Mg2VO3 in C2/m, start: HSE06 / spin-polarised G0W0 from HSE06 (with PBEsol+U's spin-orbit coupling added) / band gap by G0W0 from HSE06 with spin-orbit coupling 4.17 eV / splitting of the conduction edge between the spins by G0W0 from HSE06 with spin-orbit coupling 0.00 eV / margin from the conduction edge up to the lowest empty d level by G0W0 from HSE06 with spin-orbit coupling 1.33 eV
Mg4O5V in I4/mmm, tetragonal, start: HSE06 / spin-polarised G0W0 from HSE06 (with r2SCAN+U's spin-orbit coupling added) / band gap by G0W0 from HSE06 with spin-orbit coupling 3.46 eV / splitting of the conduction edge between the spins by G0W0 from HSE06 with spin-orbit coupling 0.00 eV / margin from the conduction edge up to the lowest empty d level by G0W0 from HSE06 with spin-orbit coupling 1.10 eV
AlVO3 in R3c, start: HSE06 / spin-polarised G0W0 from HSE06 (with r2SCAN+U's spin-orbit coupling added) / band gap by G0W0 from HSE06 with spin-orbit coupling 3.59 eV / splitting of the conduction edge between the spins by G0W0 from HSE06 with spin-orbit coupling 1.02 eV / margin from the conduction edge up to the lowest empty d level by G0W0 from HSE06 with spin-orbit coupling 0.00 eV
Ca2O3V in C2/m, monoclinic, start: HSE06 / spin-polarised G0W0 from HSE06 (with r2SCAN+U's spin-orbit coupling added) / band gap by G0W0 from HSE06 with spin-orbit coupling 4.11 eV / splitting of the conduction edge between the spins by G0W0 from HSE06 with spin-orbit coupling 0.00 eV / margin from the conduction edge up to the lowest empty d level by G0W0 from HSE06 with spin-orbit coupling 0.15 eV